{"compound": "amorphous Sb39Te14Se28S19", "method": "r2SCAN+rVV10", "remark": "a learned potential made the glass", "mass density ρ_m [g/cc]": 5.07}
{"compound": "amorphous (Al2O3)0.418(SiO2)0.507(Y2O3)0.075", "method": "r2SCAN+rVV10", "remark": "a learned potential made the glass", "mass density ρ_m [g/cc]": 3.10}